compound & symmetry & case & method & compression modulus [GPa] \\
\hline
rhombohedral Pt$_{2}$Te$_{3}$ & R-3m & - & DFT-LDA & 79 \\
Ruddlesden-Popper Sr$_{4}$Fe$_{3}$O$_{10}$ & - & - & r2SCAN meta-GGA & 145 \\
orthorhombic Ni$_{13}$Zn$_{3}$ & Amm2 & - & r2SCAN meta-GGA & 195 \\
orthorhombic Mg$_{4}$Te$_{3}$S & Pmm2 & - & r2SCAN+rVV10 & 43 \\
cubic VW$_{3}$ & Fm-3m & - & r2SCAN meta-GGA & 291 \\
orthorhombic NbRhSi & Pnma & - & r2SCAN meta-GGA & 239 \\
Sc4Ga2O & Fd-3m & - & r2SCAN meta-GGA & 97 \\
polydymite (Ni$_{3}$S$_{4}$) & - & - & r2SCAN meta-GGA & 102 \\
Mg6VO8 & I4/mmm & - & r2SCAN+U & 149 \\
pyrite-type PdN2 & Pa-3 & - & r2SCAN meta-GGA & 67 \\
tetragonal Sc$_{2}$MoGe$_{2}$ & P4/mbm & spin-paired calculation & r2SCAN meta-GGA & 126 \\
tetragonal Cu$_{5}$ZnP & P4/mmm & - & r2SCAN meta-GGA & 138 \\